PBE+D3(BJ) run on tolbachite (CuCl2) finished: minimum nearest-neighbour distance for Cu = 2.284 Å
GGA-PBEsol run on CuS [C2/c] finished: minimum nearest-neighbour distance for Cu = 2.264 Å
r²SCAN run on Al3Cu [C2/m, monoclinic] finished: minimum nearest-neighbour distance for Cu = 2.653 Å